At the DFT (r2SCAN) level, an O atom (bonded to 2 In, 1 Ga and 1 Zn; to 2 In and 1 Zn without the defect; 2.59 Å from the defect) at interstitial H (charge -1; as H on metal; nearest metals In at 1.8 Å, In at 1.9 Å, Ga at 3.1 Å, Ga at 3.2 Å and Zn at 3.4 Å) in amorphous InGaZnO4 (remark: such values missed their lab check; a learned potential made the glass; usually not the lowest form at this charge; includes a lasting rearrangement of the glass) shows a ¹⁷O quadrupole coupling constant (C_Q) of 1.96 MHz and a η (EFG) of 0.51. At the HSE06 on r2SCAN geometries level, an O atom (bonded to 1 Ga and 2 Zn at 1.79 to 2.01 Å) in amorphous Ga-Zn-O with Ga:Zn = 1:2 (no defects, quench #2) (remark: such values missed their lab check; a learned potential made the glass) shows a ¹⁷O quadrupole coupling constant (C_Q) of 5.07 MHz. At the LAK on r2SCAN geometries level, an O atom (bonded to 3 In and 1 Ga at 1.81 to 2.55 Å) in amorphous In-Ga-O with In:Ga = 3:1 (no defects, quench #1) (remark: such values missed their lab check; a learned potential made the glass) shows a ¹⁷O quadrupole coupling constant (C_Q) of 3.78 MHz. At the DFT (r2SCAN) level, an O atom (bonded to 3 Ga; 2.51 Å from the defect) at an O vacancy holding two H (charge 0; as two H on metals; the missing O was bonded to 2 Ga and 1 Zn; nearest metals Ga at 1.7 Å, Zn at 2.0 Å, Ga at 2.0 Å, Ga at 3.1 Å and In at 3.4 Å) in amorphous In-Ga-Zn oxide (In:Ga:Zn = 1:3:2) (remark: such values missed their lab check; a learned potential made the glass) shows a ¹⁷O quadrupole coupling constant (C_Q) of 3.71 MHz and a η (EFG) of 0.20. At the HSE06 on r2SCAN geometries level, an O atom (bonded to 1 In, 2 Ga and 1 Zn; 2.84 Å from the defect) at an O vacancy holding two H (charge +2; as one H on metal and a hydroxyl; the missing O was bonded to 2 In and 2 Ga; nearest metals Ga at 1.8 Å, Ga at 2.2 Å, In at 2.4 Å, In at 2.5 Å and Zn at 3.5 Å) in amorphous indium gallium zinc oxide with an atomic ratio of In:Ga:Zn = 4:2:3 (remark: such values missed their lab check; a learned potential made the glass) shows a ¹⁷O quadrupole coupling constant (C_Q) of -3.10 MHz. At the DFT (r2SCAN) level, an O atom (bonded to 4 Zn; 3.55 Å from the defect) at interstitial H (charge -1; as a hydroxyl; nearest metals Zn at 2.5 Å, Zn at 2.6 Å, Zn at 2.7 Å, Zn at 3.0 Å and Zn at 3.0 Å) in amorphous Ga-Zn oxide (Ga:Zn = 1:5) (remark: such values missed their lab check; a learned potential made the glass; it may ionize in a larger cell; metals trap two of the electrons, and in HSE06 such forms are almost never as stable as charge +1) shows a ¹⁷O quadrupole coupling constant (C_Q) of 2.77 MHz and a η (EFG) of 0.21. At the HSE06 on r2SCAN geometries level, an O atom (bonded to 1 In, 1 Ga and 1 Zn; to 1 In and 2 Ga without the defect; 3.13 Å from the defect) at an O vacancy (charge +2; the missing O was bonded to 3 In and 1 Ga; nearest metals Ga at 2.1 Å, In at 2.3 Å, In at 2.4 Å, In at 2.8 Å and Zn at 2.9 Å) in amorphous indium gallium zinc oxide with an atomic ratio of In:Ga:Zn = 3:2:1 (remark: such values missed their lab check; a learned potential made the glass; includes a lasting rearrangement of the glass) shows a ¹⁷O quadrupole coupling constant (C_Q) of 5.05 MHz. At the HSE06 on r2SCAN geometries level, an O atom (bonded to 4 Ga; to 3 Ga without the defect; 2.88 Å from the defect) at an O vacancy holding one H (charge -1; as H on metal; the missing O was bonded to 3 Ga; nearest metals Ga at 1.3 Å, Ga at 2.0 Å, Ga at 2.4 Å, Ga at 3.0 Å and Ga at 3.5 Å) in amorphous Ga-Zn oxide (Ga:Zn = 5:1) (remark: such values missed their lab check; a learned potential made the glass; metals trap two of the electrons, and in HSE06 such forms are almost never as stable as charge +1) shows a ¹⁷O quadrupole coupling constant (C_Q) of 4.84 MHz. According to LAK on r2SCAN geometries, an O atom (bonded to 1 In and 3 Zn; 3.72 Å from the defect) at an O vacancy (charge 0; the missing O was bonded to 3 In and 1 Zn; nearest metals In at 1.2 Å, Zn at 2.1 Å, In at 2.3 Å, In at 3.1 Å and In at 3.2 Å) in amorphous In-Zn-O with In:Zn = 1:2 (remark: such values missed their lab check; a learned potential made the glass; the structure isn't a minimum in HSE06; the sign means little, as η is near 1) has a ¹⁷O quadrupole coupling constant (C_Q) of 1.91 MHz. At the LAK on r2SCAN geometries level, an O atom (bonded to 4 In; 3.04 Å from the defect) at an O vacancy (charge 0; the missing O was bonded to 3 In; nearest metals In at 1.7 Å, In at 2.1 Å, In at 2.3 Å, In at 3.3 Å and In at 4.0 Å) in glassy In2O3 (remark: such values missed their lab check; a learned potential made the glass; the structure isn't a minimum in HSE06; it may ionize in a larger cell) shows a ¹⁷O quadrupole coupling constant (C_Q) of -1.34 MHz. At the DFT (r2SCAN) level, an O atom (bonded to 2 In and 1 Ga at 1.83 to 2.13 Å) in amorphous indium gallium zinc oxide with an atomic ratio of In:Ga:Zn = 3:1:1 (no defects, quench #1) (remark: such values missed their lab check; a learned potential made the glass) shows a ¹⁷O quadrupole coupling constant (C_Q) of 5.17 MHz and a η (EFG) of 0.38. According to LAK on r2SCAN geometries, an O atom (bonded to 4 In; to 3 In without the defect; 2.91 Å from the defect) at interstitial H (charge -1; as H on metal; nearest metals In at 1.9 Å, In at 1.9 Å, Zn at 3.0 Å, Ga at 3.3 Å and In at 3.4 Å) in amorphous indium gallium zinc oxide with an atomic ratio of In:Ga:Zn = 2:2:1 (remark: such values missed their lab check; a learned potential made the glass; usually not the lowest form at this charge) has a ¹⁷O quadrupole coupling constant (C_Q) of 3.64 MHz. At the DFT (r2SCAN) level, an O atom (bonded to 3 Ga; 3.64 Å from the defect) at an O vacancy (charge +2; the missing O was bonded to 3 Ga; nearest metals Ga at 2.6 Å, Ga at 2.8 Å, Ga at 2.8 Å, Ga at 3.0 Å and Ga at 3.2 Å) in amorphous Ga2O3 (remark: such values missed their lab check; a learned potential made the glass) shows a ¹⁷O quadrupole coupling constant (C_Q) of 4.68 MHz and a η (EFG) of 0.69. According to DFT (r2SCAN), an O atom (bonded to 3 Ga at 1.85 to 2.03 Å) in amorphous In-Ga oxide (In:Ga = 1:5) (defect-free, quenched sample 1) (remark: such values missed their lab check; a learned potential made the glass) has a ¹⁷O quadrupole coupling constant (C_Q) of 3.32 MHz and a η (EFG) of 0.42. At the LAK on r2SCAN geometries level, an O atom (bonded to 1 In and 2 Ga; 3.25 Å from the defect) at an O vacancy (charge +2; the missing O was bonded to 1 In, 1 Ga and 2 Zn; nearest metals In at 2.3 Å, Zn at 2.4 Å, Zn at 2.5 Å, Ga at 3.1 Å and Zn at 3.2 Å) in amorphous indium gallium zinc oxide with an atomic ratio of In:Ga:Zn = 4:1:1 (remark: such values missed their lab check; a learned potential made the glass; includes a lasting rearrangement of the glass) shows a ¹⁷O quadrupole coupling constant (C_Q) of 4.62 MHz. At the LAK on r2SCAN geometries level, an O atom (bonded to 2 In and 2 Zn; 3.12 Å from the defect) at interstitial H (charge +1; as a hydroxyl; nearest metals In at 2.5 Å, In at 2.7 Å, Zn at 2.8 Å, In at 2.9 Å and In at 3.0 Å) in amorphous In-Ga-Zn oxide (In:Ga:Zn = 5:1:3) (remark: such values missed their lab check; a learned potential made the glass; the sign means little, as η is near 1) shows a ¹⁷O quadrupole coupling constant (C_Q) of 2.84 MHz.